DFT results

| Formula | Case | Functional | Remark | Result |
|---|---|---|---|---|
| amorphous Si3N4 with surface densities of 4.3 NH2 and 4.3 NH per nm² | reaction N-[C2H6ClSi]* + MoO2Cl2 → N-MoOCl2(O[C2H6ClSi])* at a full inhibitor layer of dichlorodimethylsilane (bound by SiMe2Cl2 + H* → SiC2H6Cl* + HCl; 2.6 per nm²), less one molecule per cell,, at a gas pressure of 10 Pa, in a 1.16 nm² simulation cell | transition-state theory on rev-vdW-DF2//r2SCAN+rVV10 | not checked against measurements; its edge-sharing tetrahedra may be unusually reactive; one patch of a glass that a learned potential made; the slab has a lower form; with estimated vibrations | log10 of the net rate per site in s⁻¹ at 250 °C, ignoring competing reactions -15.5; log10 of the net rate per site in s⁻¹ at 400 °C, ignoring competing reactions -12.1; log10 of the net rate per site in s⁻¹ at 550 °C, ignoring competing reactions -10.5 |
| amorphous SiO2 with 4.1 OH per nm² | reaction O-H* + RuCp2 → O-Ru(C5H5)* + CpH (RuCp2 = bis(cyclopentadienyl)ruthenium) at a full inhibitor layer of (dimethylamino)trimethylsilane (bound by SiMe3(NMe2) + H* → SiC3H9* + C2H7N; 2.8 per nm²), less one molecule per cell,, 1.45 nm² cell, gas at 10 Pa | transition-state theory on ωB97M-V//r2SCAN+rVV10 | not checked against measurements; one patch of a glass that a learned potential made; the slab has a lower form; with estimated vibrations | log10 of the net rate per site in s⁻¹ at 150 °C, ignoring competing reactions -21.5; log10 of the net rate per site in s⁻¹ at 250 °C, ignoring competing reactions -17.6; log10 of the net rate per site in s⁻¹ at 350 °C, ignoring competing reactions -14.9 |